At the LDA level, a (11-20)-oriented surface of ordered IrPdGe<sub>0.5</sub>Si<sub>0.5</sub> (P3m1) (thickness t = 4.1 Å) shows a density of states within about 0.2 eV of the Fermi level of 0.790 states/eV per atom.
At the HSE06@PBE level, 3R-MoS2 (R3m) shows a calculated smallest direct gap of 2.280 eV.
At the MACE-MPA-0+D3(BJ) (machine-learned potential) level, As4 Cd1 In1 Se1 Tl3 (R3m) shows a bulk modulus of 51 GPa.
At the PBEsol level, a (11-20)-oriented surface of Co1 Cu1 (P-6m2) (thickness t = 6.1 Å) shows a density of states within about 0.2 eV of the Fermi level of 1.117 states/eV per atom, a spin polarisation near the Fermi level of -73.36 % and a largest spin moment on one atom of 1.821 μB.
According to PBEsol, Hf1 In1 O6 Tl1 Zr1 (Cm) has a calculated band gap of 2.70 eV.
At the PBE0@PBE level, a (001)-oriented surface of ordered Si<sub>0.5</sub>Ge<sub>0.5</sub> (C2/m) (hydrogen-terminated film, 13.4 Å thick) shows a calculated smallest direct gap of 2.463 eV.
At the PBEsol level, a (11-20)-oriented surface of ordered Ga<sub>0.75</sub>Al<sub>0.25</sub>N (P3m1) (thickness t = 6.3 Å) shows an electron affinity of 3.89 eV.
At the PBE+D3 level, a neutral tin-site vacancy (V<sub>Sn</sub>) in In1 K1 Sn1 (F-43m) (periodic cell with 24 atoms) shows a density of states within about 0.4 eV of the Fermi level of 0.276 states/eV per atom.
According to PBE+D3(BJ), ordered InSe<sub>0.5</sub>S<sub>0.5</sub> (P3m1) has a hole mass (harmonic mean over directions) of 0.171 m_e.
According to r²SCAN+rVV10, a neutral Se-on-Sn antisite (site 2 of 4) in Sn4S5Se3 (P3m1) (36-atom cell, from the pure elements) (remark: doubtful: it includes the strain energy of another functional's geometry) has a formation energy of 2.18 eV.
At the LDA level, a (11-20)-oriented surface of ordered CdSe<sub>0.5</sub>Te<sub>0.5</sub> (P3m1) (thickness t = 6.6 Å) shows a surface energy of 0.35 J/m².
According to PBE, ordered ZnS<sub>0.8</sub>Se<sub>0.2</sub> (Cm) has a lattice constant a of 6.732 Å, a lattice constant b of 3.887 Å and a lattice constant c of 16.06 Å.
According to PBE+D3(BJ), the (11-20) surface of Cd2AsCl (R3m) (6.6 Å film) has an ionization potential of 5.31 eV.
At the r2SCAN level, PdPtAs4 (P21/c) shows a density of states within about 0.4 eV of the Fermi level of 0.124 states/eV per atom and an energy of mixing from PtAs2 and PdAs2 in the Pa-3 structure of 0.928 meV/atom.
At the rev-vdW-DF2 level, the (010) surface of NbWGe2Si2 (Cm) (4.9 Å film) shows a density of states within about 0.2 eV of the Fermi level of 0.539 states/eV per atom.
According to HSE06@PBE, a (110)-oriented surface of ordered Ba<sub>0.5</sub>Sr<sub>0.5</sub>FCl (Imma) (thickness t = 4.3 Å) has a calculated smallest direct gap of 6.868 eV.
At the revPBE level, the (10-10) surface of Ta2NbC3 (P-3m1) (8.2 Å film) shows a density of states within about 0.2 eV of the Fermi level of 0.338 states/eV per atom.
At the PBEsol level, C6 Si5 Sn1 (Cm) shows a density of 4.092 g/cm³, a mean distance to the nearest neighbour of 1.900 Å, a lattice constant a of 10.49 Å, a lattice constant b of 3.159 Å, a lattice constant c of 8.964 Å and a β of the conventional cell of 115.2 °.
According to PBEsol, a (10-11)-oriented surface of O2 Ti1 (P3<sub>1</sub>21) (thickness t = 7.8 Å) has a mean distance to the nearest neighbour of 1.806 Å, a distance between the film's outermost nuclei of 5.204 Å and a shortest distance between two atoms of 1.793 Å.
According to LAK, a thin (110)-oriented layer of ordered K<sub>0.5</sub>Na<sub>0.5</sub>H (parent-cubic {100} orientation, thickness of about 10 Å, with replacement of the outermost potassium by rubidium) has an electron affinity of 0.46 eV.
At the LDA level, the (110) surface of rock-salt YN (Fm-3m) (8.6 Å film) (remark: doubtful: it includes the strain energy of another functional's geometry) shows a surface energy of 2.60 J/m².
At the PBE+D3(BJ) level, Ga2NP (R3m) (remark: doubtful: it includes the strain energy of another functional's geometry) shows a formation energy of -0.23 eV per atom.
According to PBEsol, substitutional yttrium on the hafnium site (Y<sub>Hf</sub>) (site 1 of 2) in C5 Hf2 Si3 (P3m1) (on 1 of 8 sublattice sites) has a substitution energy of 2.26 eV.
According to PBE+D3(BJ), a neutral sulfur-site vacancy (V<sub>S</sub>) (site 2 of 5) in ordered Sb<sub>2</sub>Se<sub>0.5</sub>S<sub>2.5</sub> (P1) (periodic cell with 30 atoms) has a calculated widest gap near the Fermi level of 0.225 eV and a calculated gap between filled and empty levels of 0.225 eV.
According to revPBE, lanthanum at a substitutional site (La<sub>Sr</sub>) in Sr (Fm-3m) (La doping level: 12.5%) has a largest spin moment on one atom of 0.508 μB.
According to MACE-MPA-0 (machine-learned potential), Ag5 Mg2 (C2/m) has a volume of 18.2 Å³ per atom.
At the PBEsol level, Ge1 Sn1 W1 (C2/m) shows a volume of 17.1 Å³ per atom.
At the PBE level, substitutional germanium on the gallium site (Ge<sub>Ga</sub>) (next to 1 Ga, 2 Se and 1 Te) in Ga3 Se1 Te2 (C2/m) (on 1 of 18 sublattice sites) (remark: doubtful: it includes the strain energy of another functional's geometry) shows a substitution energy of 1.21 eV.
At the r2SCAN level, Co2ZrSi2 (I4/mmm) (remark: doubtful: it includes the strain energy of another functional's geometry) shows a formation energy of -0.77 eV per atom.
According to GFN1-xTB (tight binding), ordered AlAs<sub>0.25</sub>P<sub>0.75</sub> (P-43m) has a bulk modulus of 70 GPa.
According to PBE, a neutral Ta vacancy in C15 TaV2 (Fd-3m) (24-atom cell) has a mean outward shift of the defect site's first shell of neighbours of 0.046 Å and a largest shift of a host atom of 0.078 Å.
According to r²SCAN+D4, a neutral oxygen-site vacancy (V<sub>O</sub>) (site 4 of 6) in α-Bi<sub>2</sub>SeO<sub>5</sub> (Aem2) (relative to the pure elements, supercell of 32 atoms) has a formation energy of 2.63 eV.